Computed values

fragmentation of an isolated GaBr3(C2H4) molecule into GaBr3⁻ and C2H4 upon electron attachment / CCSD(T)//ωB97X-D3(BJ) (remark: not checked against measurements) / thermochemical onset at 0 K: -1.61 eV
TeO2⁻ + F dissociation channel of electron attachment to an isolated TeO2F molecule / CCSD(T)//ωB97X-D3(BJ) (remark: not checked against measurements) / thermochemical onset at 0 K: 0.21 eV